Computed values

compound, space group, case, method, remark, result
(101)-oriented PtTa2 surface, No. 140, 12.0 Å slab, r²SCAN, -, average nearest-neighbour interatomic distance 2.652 Å; distance between the top and bottom atomic planes of the slab 10.39 Å; shortest interatomic distance 2.575 Å
(110)-oriented Cu4Pt surface, No. 139, 7.7 Å slab, r²SCAN, -, average nearest-neighbour interatomic distance 2.463 Å; distance between the top and bottom atomic planes of the slab 5.849 Å; shortest interatomic distance 2.430 Å
Rb, I4/mmm, "(001) surface, 16.0 Å film", r²SCAN, -, average nearest-neighbour interatomic distance 4.982 Å; distance between the top and bottom atomic planes of the slab 13.96 Å; shortest interatomic distance 4.959 Å
(110)-oriented In3Hf2Mg surface, No. 123, 8.8 Å slab, r²SCAN, -, average nearest-neighbour interatomic distance 3.067 Å; distance between the top and bottom atomic planes of the slab 6.917 Å; shortest interatomic distance 3.015 Å
Pd4Ag3, I4/mmm, "(101) surface, 8.3 Å film", r²SCAN, -, average nearest-neighbour interatomic distance 2.718 Å; distance between the top and bottom atomic planes of the slab 7.526 Å; shortest interatomic distance 2.641 Å
(11-20)-oriented CuBa2LiP2 surface, No. 187, 10.7 Å slab, HSE, -, average nearest-neighbour interatomic distance 2.618 Å; distance between the top and bottom atomic planes of the slab 8.958 Å; shortest interatomic distance 2.273 Å
(11-20)-oriented Ti4C2AsP surface, No. 187, 6.3 Å slab, r²SCAN, -, average nearest-neighbour interatomic distance 2.158 Å; distance between the top and bottom atomic planes of the slab 5.416 Å; shortest interatomic distance 2.033 Å
(110)-oriented Ni2PtFeMn2 surface, No. 99, 7.7 Å slab, r²SCAN, -, average nearest-neighbour interatomic distance 2.472 Å; distance between the top and bottom atomic planes of the slab 6.364 Å; shortest interatomic distance 2.370 Å
(11-20)-oriented Ni2CoTi2Si4 surface, No. 156, 5.8 Å slab, r²SCAN, -, average nearest-neighbour interatomic distance 2.290 Å; distance between the top and bottom atomic planes of the slab 3.985 Å; shortest interatomic distance 2.222 Å
Pt2AuSn6, P-31m, "(10-10) surface, 17.3 Å film", r²SCAN, -, average nearest-neighbour interatomic distance 2.647 Å; distance between the top and bottom atomic planes of the slab 15.35 Å; shortest interatomic distance 2.586 Å
(110)-oriented YLa4Se5 surface, No. 139, 6.0 Å slab, r²SCAN, -, average nearest-neighbour interatomic distance 2.980 Å; distance between the top and bottom atomic planes of the slab 3.518 Å; shortest interatomic distance 2.847 Å
Al2In3PN3As, No. 6, -, r²SCAN, -, average nearest-neighbour interatomic distance 2.126 Å; mean N NN distance 2.001 Å; mean P NN distance 2.329 Å
(100)-oriented AgMoZr6 surface, No. 12, 9.3 Å slab, r²SCAN, -, average nearest-neighbour interatomic distance 2.867 Å; distance between the top and bottom atomic planes of the slab 7.330 Å; shortest interatomic distance 2.695 Å
Ti5CrN6, C2/m, "(010) surface, 8.9 Å film", GGA-PBEsol, not the ground state, average nearest-neighbour interatomic distance 2.025 Å; distance between the top and bottom atomic planes of the slab 7.381 Å; shortest interatomic distance 1.973 Å
Pt3AuZn2, P4/mmm, "(110) surface, 6.0 Å film", r²SCAN, -, average nearest-neighbour interatomic distance 2.635 Å; distance between the top and bottom atomic planes of the slab 4.229 Å; shortest interatomic distance 2.545 Å
(010)-oriented Cu4Ag5 surface, No. 69, 4.0 Å slab, r²SCAN, -, average nearest-neighbour interatomic distance 2.575 Å; distance between the top and bottom atomic planes of the slab 2.070 Å; shortest interatomic distance 2.374 Å
Pt3Ni, R-3m, "(11-20) surface, 8.2 Å film", r²SCAN, -, average nearest-neighbour interatomic distance 2.570 Å; distance between the top and bottom atomic planes of the slab 6.668 Å; shortest interatomic distance 2.489 Å
NbNi2Al5, I4/mmm, "(100) surface, 7.9 Å film", r²SCAN, -, average nearest-neighbour interatomic distance 2.467 Å; distance between the top and bottom atomic planes of the slab 6.083 Å; shortest interatomic distance 2.320 Å
Mn4GaC2As, P-6m2, "(11-20) surface, 4.4 Å film", GGA-PBEsol, -, average nearest-neighbour interatomic distance 2.033 Å; distance between the top and bottom atomic planes of the slab 3.785 Å; shortest interatomic distance 1.845 Å
(100)-oriented Mo5Sc surface, No. 12, 19.1 Å slab, r²SCAN, -, average nearest-neighbour interatomic distance 2.641 Å; distance between the top and bottom atomic planes of the slab 17.71 Å; shortest interatomic distance 2.261 Å
(11-20)-oriented GaZn2Au2Sc surface, No. 164, 8.9 Å slab, r²SCAN, -, average nearest-neighbour interatomic distance 2.699 Å; distance between the top and bottom atomic planes of the slab 6.936 Å; shortest interatomic distance 2.570 Å
(10-10)-oriented Al5Mn surface, No. 189, 16.2 Å slab, r²SCAN, -, average nearest-neighbour interatomic distance 2.574 Å; distance between the top and bottom atomic planes of the slab 14.71 Å; shortest interatomic distance 2.530 Å
GaS, No. 12, "2D form, 2-layer slab", r2SCAN+D3(BJ), -, average nearest-neighbour interatomic distance 2.331 Å; thickness between the outermost atoms 11.82 Å; mean interlayer spacing ⟨d⟩ 6.779 Å
CaLaPd4Ge2, P-6m2, "(11-20) surface, 6.5 Å film", r²SCAN, -, average nearest-neighbour interatomic distance 2.613 Å; distance between the top and bottom atomic planes of the slab 4.578 Å; shortest interatomic distance 2.484 Å